Q: What does PBEsol give for rhombohedral Al$_2$Ga$_2$InP$_5$ [R3m] ((11$\bar{2}$0) plane strained biaxially by -3%)?
A: The out-of-plane strain ε$_⊥$ for the (11$\bar{2}$0) orientation is 2.165 %.

Q: What does PBE give for rhombohedral B$_2$InP$_3$ [R3] ((11$\bar{2}$0) plane strained biaxially by +2%)?
A: The out-of-plane strain ε$_⊥$ for the (11$\bar{2}$0) orientation is -1.032 %.

Task: estimate the PBE result for wurtzite HgTe ((11$\bar{2}$0) plane strained biaxially by +1.2%).
Answer: out-of-plane strain ε$_⊥$ for the (11$\bar{2}$0) orientation -1.099 %

Q: What does PBEsol give for SiGe [P3m1] (-3% biaxial strain in the (11-20) plane)?
A: The out-of-plane strain ε$_⊥$ for the (11$\bar{2}$0) orientation is 2.025 %.

Q: What does PBEsol give for NiAs-type MoN [P63/mmc] (+1.6% biaxial strain in the (11-20) plane)?
A: The out-of-plane strain ε$_⊥$ for the (11$\bar{2}$0) orientation is -1.126 %.

Task: estimate the PBEsol result for hexagonal N$_3$NbTaV [P$\bar{6}$] ((11$\bar{2}$0) plane strained biaxially by +1%).
Answer: out-of-plane strain ε$_⊥$ for the (11$\bar{2}$0) orientation -0.705 %

Task: estimate the PBEsol result for trigonal Al$_2$GaInN$_4$ [P3m1] ((11$\bar{2}$0) plane strained biaxially by -1%).
Answer: out-of-plane strain ε$_⊥$ for the (11$\bar{2}$0) orientation 0.736 %

Task: estimate the PBE result for trigonal CdMgSSe [P3m1] ((11$\bar{2}$0) plane strained biaxially by +1.5%).
Answer: out-of-plane strain ε$_⊥$ for the (11$\bar{2}$0) orientation -1.457 %

Task: estimate the LDA result for hexagonal InPbTi$_6$ [P$\bar{6}$m2] ((11$\bar{2}$0) plane strained biaxially by -1%).
Answer: out-of-plane strain ε$_⊥$ for the (11$\bar{2}$0) orientation 1.241 %

Q: What does PBEsol give for hexagonal MoN$_3$W$_2$ [P$\bar{6}$2c] ((11$\bar{2}$0) plane strained biaxially by -1%)?
A: The out-of-plane strain ε$_⊥$ for the (11$\bar{2}$0) orientation is 0.726 %.

Task: estimate the PBEsol result for T2-Al$_2$C$_2$Mg ((11$\bar{2}$0) plane strained biaxially by -0.8%).
Answer: out-of-plane strain ε$_⊥$ for the (11$\bar{2}$0) orientation 0.342 %

Q: What does PBE give for rhombohedral GeSe$_2$Sn [R$\bar{3}$m] ((11$\bar{2}$0) plane strained biaxially by -3%)?
A: The out-of-plane strain ε$_⊥$ for the (11$\bar{2}$0) orientation is 2.026 %.

Task: estimate the PBEsol result for lithium niobite (LiNbO$_2$) ((11$\bar{2}$0) plane strained biaxially by +1%).
Answer: out-of-plane strain ε$_⊥$ for the (11$\bar{2}$0) orientation -0.363 %

Q: What does r2SCAN give for CGaMo$_2$ MAX phase ((11$\bar{2}$0) plane strained biaxially by -2.4%)?
A: The out-of-plane strain ε$_⊥$ for the (11$\bar{2}$0) orientation is 2.494 %.

Task: estimate the r2SCAN result for trigonal As$_4$CMoW$_4$ [P3m1] ((11$\bar{2}$0) plane strained biaxially by -0.75%).
Answer: out-of-plane strain ε$_⊥$ for the (11$\bar{2}$0) orientation 0.660 %

Q: What does PBE give for rhombohedral AsCdHgI [R3m] ((11$\bar{2}$0) plane strained biaxially by +1.5%)?
A: The out-of-plane strain ε$_⊥$ for the (11$\bar{2}$0) orientation is -1.272 %.

Task: estimate the PBEsol result for 6H-CSi ((11$\bar{2}$0) plane strained biaxially by -2.4%).
Answer: out-of-plane strain ε$_⊥$ for the (11$\bar{2}$0) orientation 1.009 %

Task: estimate the PBE result for hexagonal CNNbTa [P$\bar{6}$] ((11$\bar{2}$0) plane strained biaxially by +1.5%).
Answer: out-of-plane strain ε$_⊥$ for the (11$\bar{2}$0) orientation -1.172 %

Q: What does PBE give for rhombohedral Ga$_2$PSb [R3m] ((11$\bar{2}$0) plane strained biaxially by -3.6%)?
A: The out-of-plane strain ε$_⊥$ for the (11$\bar{2}$0) orientation is 2.416 %.

Q: What does PBEsol give for hexagonal Co$_6$Ge$_6$Ti [P6/mmm] ((11$\bar{2}$0) plane strained biaxially by -1%)?
A: The out-of-plane strain ε$_⊥$ for the (11$\bar{2}$0) orientation is 0.713 %.

Q: What does PBE give for trigonal N$_4$NbSc$_2$Ta [P3m1] ((11$\bar{2}$0) plane strained biaxially by +2.4%)?
A: The out-of-plane strain ε$_⊥$ for the (11$\bar{2}$0) orientation is -1.289 %.

Q: What does PBEsol give for CuPt-ordered In2AsSb [R3m] (-0.8% biaxial strain in the (11-20) plane)?
A: The out-of-plane strain ε$_⊥$ for the (11$\bar{2}$0) orientation is 0.616 %.

Q: What does PBEsol give for rhombohedral Al$_3$GaO$_6$ [R3] ((11$\bar{2}$0) plane strained biaxially by -0.75%)?
A: The out-of-plane strain ε$_⊥$ for the (11$\bar{2}$0) orientation is 0.483 %.

Q: What does PBEsol give for rhombohedral Li$_2$NbO$_6$Ta [R3] ((11$\bar{2}$0) plane strained biaxially by +0.75%)?
A: The out-of-plane strain ε$_⊥$ for the (11$\bar{2}$0) orientation is -0.463 %.